Simulation summary

Task: estimate the HSE06+D3(BJ) result for a near-interface hydrogen interstitial in a-SiO2/ML-MoS2 (d = 7.7 Å from interface 2 into a-SiO2, bonding: 1 O (q = +1), 1 Si (q = -1)) (remark: one site in one model; this method missed its lab check).
Answer: defect level (+1/-1) above the valence band edge of monolayer MoS2 2.04 eV, adiabatic (+1/-1) trap level below the monolayer MoS2 conduction band 0.08 eV, (+1/-1) charge transition level above the VBM of amorphous SiO2 4.77 eV and CTL (+1/-1) depth below the a-SiO2 CBM 2.70 eV